{"formula": "LaMg₂H₇ (lanthanum magnesium hydride)", "sg": "P4₁2₁2, No. 92", "xc": "DFT (r2SCAN)", "n (E ⊥ c)": 2.329, "refractive index for light polarized along the c axis": 2.362}
{"formula": "CuPtPS₂", "sg": "Cmc2₁, No. 36", "case": "hole-type charge carriers", "xc": "r2SCAN with spin–orbit coupling", "remark": "The undoped crystal's own electrons and holes change the coefficient by 10 μV/K or more up to 10¹⁹ per cm³ at 300 K, up to 10¹⁹ at 600 K and up to 10²⁰ at 900 K, and the second set's often at heavier doping and lower temperature too. Those values, of which some even have their sign reversed, hang on the gap, and on giving electrons and holes the same relaxation time. r2SCAN usually makes a gap too narrow. HSE06 gives these bands a gap of 0.71 eV", "peak thermoelectric power factor per relaxation time at 300 K [×10¹⁰ W/(m K² s)]": 3.3, "peak thermoelectric power factor per relaxation time at 600 K [×10¹⁰ W/(m K² s)]": 9.1, "peak thermoelectric power factor per relaxation time at 900 K [×10¹⁰ W/(m K² s)]": 19}